CrFO3Se in P-1 by r2SCAN+U => ΔHf -1.8 eV atom⁻¹
Fe3Ni8 in C2/m by DFT (r2SCAN) => plasma frequency ωp 5.76 eV, root-mean-square Fermi velocity 4.09 ×10⁵ m/s, ρ0 × λ 9.95 ×10⁻¹⁶ Ω m², smallest principal plasma frequency 5.68 eV, plasma frequency along the direction where it is highest 5.86 eV, best-axis ρλ 9.39 ×10⁻¹⁶ Ω m²
Tl4La3NpS8 in R-3m by r2SCAN+rVV10 shifted to the HSE06 gap => n(0) 2.52, optical permittivity ε_opt 6.36, refractive index at a wavelength of 589 nm 2.73, Δn(λ → ∞) 0.051, optical birefringence at 589 nm 0.138, direct absorption onset at α = 1 μm⁻¹ 2.44 eV
GeNiTm in Pnma by DFT (r2SCAN) => optical reflectivity R at 450 nm 40 %, optical reflectivity R at 550 nm 45 %, optical reflectivity R at 633 nm 49 %, optical reflectivity R at 650 nm 49 %
BaCuO7Te2 in Ama2 by DFT (r2SCAN) => average electron effective mass 2.20 m0
BBa2GaPt6 in R-3m by DFT (r2SCAN) => calculated Eg 0.0 eV
Sc11Pt4In9 in Cmmm by DFT (r2SCAN) => Sc 3d partial density of states at the Fermi level per eV per Sc atom 0.55, Pt 5d partial density of states at the Fermi level per eV per Pt atom 0.11, In 5s partial density of states at the Fermi level per eV per In atom 0.026, In 5p partial density of states at the Fermi level per eV per In atom 0.20
AsRu6V5 in Immm by DFT (r2SCAN) => shear modulus of elasticity 109 GPa, elastic modulus (E) 286 GPa, ν 0.31, density 9.63 g cm⁻³, bulk modulus (K) 254 GPa, A^U 0.36
AgAl2ITe3 in Cm by r2SCAN+rVV10 shifted to the HSE06 gap => refractive index for 589 nm light polarised at an angle of 28° to the a-axis 2.72, refractive index (589 nm, 37° from c) 2.74, n (E ∥ b, λ = 589 nm) 2.76
Mn6CN in R-3 by DFT (r2SCAN) => product of resistivity and electron mean free path along the least favourable axis 19.9 ×10⁻¹⁶ Ω m²
Cu3Ag in P4/mmm by DFT (r2SCAN) => lightness (L*) 86, a* value 3, CIELAB b* (+ yellow, − blue) 8, CIE 1976 a,b chroma 8
BaGa2S6Si in P1 by DFT (r2SCAN) => elastic constant C11 75.2 GPa, elastic constant C12 21.5 GPa, elastic constant C13 11.1 GPa, elastic constant C22 73.5 GPa, elastic constant C23 21.5 GPa, elastic constant C33 77.1 GPa